Compound, Space group, Theory, EFM − E_AFM for the lowest antiparallel configuration (RPA) [meV per magnetic atom]
Cr6La6O17, C2, derived from the RPA on the spins' coupling (on r²SCAN+U's orbitals), 182